{"formula": "a-Ga-Zn-O (cation ratio Ga:Zn = 1:1)", "case": "Ga atom (neighbours O at 1.83, 1.91, 1.92 and 1.95 Å; nearest metal Zn at 2.78 Å; 1.81 Å from the defect) at an O vacancy (charge +1; the missing O was bonded to 2 Ga and 2 Zn; nearest metals Ga at 1.8 Å, Ga at 1.8 Å, Zn at 2.3 Å, Zn at 2.4 Å and Zn at 3.5 Å)", "xc": "r2SCAN meta-GGA", "remark": "not checked against measurements; a learned potential made the glass; this method's Ga and In couplings were 30 to 70% too small in two measured radicals; the isotropic part lacks core polarization; this form is never the stable one in HSE06", "isotropic hyperfine parameter for ⁶⁹Ga [MHz]": 189, "smallest-magnitude principal value of the ⁶⁹Ga hyperfine tensor [MHz]": 177, "⁶⁹Ga hyperfine tensor eigenvalue of second-largest magnitude [MHz]": 180, "largest-magnitude ⁶⁹Ga A-tensor principal component [MHz]": 210}
{"formula": "Al(CH3CH(CH2)CH3)2(MeC(NMe)2)* dissociation to Al(CH3CH(CH2)CH3)(MeC(NMe)2)* + CH3CH(CH2)CH3* on Al/Ni-terminated NiAl(110)", "case": "Me-amd: N,N'-dimethylacetamidinate", "xc": "harmonic transition-state theory on r2SCAN+rVV10//rev-vdW-DF2", "remark": "the same calculation in rev-vdW-DF2 missed its lab check on barriers", "log10 of the forward rate constant in s⁻¹ at 200 °C": 10.7, "log10 of the forward rate constant in s⁻¹ at 300 °C": 11.1, "log10 of the forward rate constant in s⁻¹ at 400 °C": 11.5, "base-10 logarithm of the per-site reverse rate constant in s⁻¹ at 300 °C and unit coverages": 6.6, "log10 of the reactive sticking coefficient at 300 °C": 0.0}
{"formula": "the aqueous cleavage of the Si-Si bond of SiH2(OH)-Si(OH)3 (a cluster model of silicon) by water", "case": "3 further explicit waters, in pure water, associative path", "xc": "DLPNO-CCSD(T)/CBS//B3LYP-D4 plus ωB97M-V/SMD solvation", "remark": "this method missed its lab check; the change with temperature is unreliable", "log10(k_Eyring/s⁻¹) per bond at 80 °C in pure water": -7.9, "log10(k_Eyring/s⁻¹) per bond at 160 °C in pure water": -5.8}
{"formula": "gas-phase reaction AlEt3 + H2O → AlEt2(OH) + C2H6", "xc": "CCSD(T)//PBE0-D3(BJ)", "remark": "not checked against measurements", "298 K reaction enthalpy [kJ/mol]": -154.2}
{"formula": "amorphous InGaZnO4 with 6.9 OH per nm²", "case": "Si atom (in Cl5Si2; bonded to 2 Cl and Si, and to O of the surface) of the adsorbed product of the step O-H* + Si2Cl6 → O-Si(SiCl3)Cl2* + HCl (SiCl3 = trichlorosilyl), coverage 0.86 per nm²", "xc": "r2SCAN ΔSCF on r2SCAN+rVV10 geometries", "remark": "its lab check passed, but had no case like this; one small patch, and a learned potential made the glass; the surface is metastable, as it has a lower form; the product may have lower forms", "Si 2p3/2 binding energy (referenced to the vacuum level of the adsorbate-free surface, calibrated to one measured line) [eV]": 107.41}
{"formula": "Si–Ge oxidation by H2O2(aq) in SiGe modeled as the Si(GeH3)2(OH)-GeH3 cluster", "case": "3 further explicit waters, etchant at 1 mol/L, multistep oxidation", "xc": "ωB97M-V/C-PCM//B3LYP-D4", "remark": "this method missed its lab check; the change with temperature is unreliable; ωB97M-V's barriers for Ge and SiGe are far above those from measured etch rates", "log10 k (Eyring, per bond, k in s⁻¹, 80 °C, 1 M etchant)": -2.0}
{"formula": "CH2C(OH)CHCO/Rh(111) adsorption system", "xc": "rev-vdW-DF2", "nearest-neighbour C_ads–Rh_surf distance [Å]": 2.03, "nearest-neighbour O_ads–Rh_surf distance [Å]": 2.10, "d_max(C-C) within the adsorbate [Å]": 1.46, "longest C–O bond in the adsorbed species [Å]": 1.40}
{"formula": "a-In–Ga–Zn–O with cation ratio In:Ga:Zn = 3:2:1", "case": "O atom (bonded to 3 In and 1 Ga; 3.95 Å from the defect) at an O vacancy (charge 0; the missing O was bonded to 3 In and 1 Ga; nearest metals In at 1.4 Å, Ga at 2.1 Å, In at 2.3 Å, In at 2.6 Å and Zn at 3.3 Å)", "xc": "HSE06 on r2SCAN geometries", "remark": "such values missed their lab check; a learned potential made the glass; it may ionize in a larger cell", "¹⁷O QCC (C_Q) [MHz]": 2.05}
{"formula": "W substituting for Hf at the 180° domain wall on (010) in ferroelectric orthorhombic (Pca2_1) Hf0.5Zr0.5O2", "case": "with the tetragonal pattern kept and the polar layers in register, cations ordered in planes that alternate along c, charge +2, defect at (0, 0, 0) of the non-polar parent's cell, one defect per 53 Å² of wall", "xc": "LDA on r2SCAN+rVV10 geometries", "remark": "not checked against measurements; uncorrected for its images' field, which can attract the wall", "absolute difference in defect energy between the two domains [eV]": 0.000}
{"formula": "Hf0.5Zr0.5O2 in the monoclinic P21/c phase with cation-site fractions of 3.12% Gd and 3.12% Ga and a compensating O-site vacancy fraction of 1.56%", "case": "stress-free, one quasi-random Hf15Zr15GdGaO63 cell", "xc": "DFT (PBEsol)", "remark": "not checked against measurements", "pseudocubic lattice parameter, shortest axis [Å]": 5.123, "intermediate pseudocubic lattice constant [Å]": 5.192, "longest edge of the pseudocubic cell [Å]": 5.292}
{"formula": "zinc(II) oxide", "case": "manganese interstitial (Mn_i)", "xc": "r2SCAN with HSE06 band edges", "remark": "a lower state may be missing; a further charge may be stable", "lower limit of the stable charge states [e]": 1}
{"formula": "amorphous Al2O3 film surface with an areal OH density of 7.2/nm²", "case": "reaction O-H* + MoO2Cl2 → O-MoO2Cl* + HCl at a full inhibitor layer of hexamethyldisilazane (bound by SiMe3(NHSiMe3) + H* → SiC3H9* + SiC3H11N; 2.7 per nm²), 1.11 nm² cell, gas at 10 Pa", "xc": "transition-state theory on HSE06-D3(BJ)//r2SCAN+rVV10", "remark": "not checked against measurements; from a constrained structure, not a true saddle; one patch of a glass that a learned potential made; the products lie above the transition state; the slab has a lower form; with estimated vibrations", "common logarithm of the net per-site reaction rate in s⁻¹ at 250 °C, competition from other reactions ignored": 0.5, "common logarithm of the net per-site reaction rate in s⁻¹ at 400 °C, competition from other reactions ignored": 0.4, "common logarithm of the net per-site reaction rate in s⁻¹ at 550 °C, competition from other reactions ignored": 0.3}
{"formula": "amorphous Si3N4 film surface with NH2 and NH site densities of 4.3 and 4.3 nm⁻², respectively", "case": "reaction N-H* + Hf(MeCp)2Me(OMe) → N-Hf(MeCp)2Me* + MeOH (Hf(MeCp)2Me(OMe) = methoxo(methyl)bis(methylcyclopentadienyl)hafnium), 1.16 nm² cell", "xc": "ωB97M-V//r2SCAN+rVV10", "remark": "r2SCAN+rVV10 missed its lab check on barriers; its edge-sharing tetrahedra may be unusually reactive; one patch of a glass that a learned potential made; the slab has a lower form", "activation barrier from the adsorbed state [eV]": 0.99, "ΔE‡ relative to the separated reactants [eV]": -0.18}
{"formula": "Ge(100)-p(2×2) (clean, buckled dimers)", "case": "Cl atom (bonded to Ge of the surface) of reacted SiHCl3 (split into Cl2HSi (on Ge) and Cl (on Ge)), coverage 0.78 per nm²", "xc": "r2SCAN on r2SCAN+rVV10 geometries", "remark": "other products may be lower", "ground-state partial charge on Cl from Bader analysis [e]": -0.57, "Cl Bader charge (core-hole state, incl. hole charge) [e]": 0.07, "ΔN_Bader of the adsorbate (core-hole state minus ground state, overestimates charge transfer)": 0.29}
{"formula": "one bismuth atom on an unsupported 1T-phase PtS2 monolayer with one sulfur vacancy on the upper side", "xc": "r2SCAN+rVV10", "remark": "this method missed its lab check; may not be converged", "binding energy at the most stable site, relative to the free atom (positive = bound) [eV]": 3.23, "saddle-point energy for passing through, measured from the free-atom limit [eV]": -0.08, "energy relative to bulk Bi at its deepest site [eV]": -0.68, "saddle-point energy for Bi permeation through the sheet, relative to bulk Bi [eV]": 2.47, "energy of the lowest-energy site referenced to the adatom on the pristine sheet [eV]": -2.55, "transition-state energy of through-layer migration, adatom on the pristine layer as reference [eV]": 0.60}
{"formula": "Co_Ru at the Σ5(310)[001] STGB in RuAl (CsCl structure)", "case": "1.18 solute atoms per nm²", "xc": "LDA + Landauer transport", "remark": "the same calculation in r2SCAN missed its lab check on pure metals' clean boundaries; what a magnetic solute adds depends strongly on the functional; may not be converged", "specific resistance of the spin-up channel [fΩ m²]": 4.03, "spin-down channel area-specific resistance [fΩ m²]": 4.09}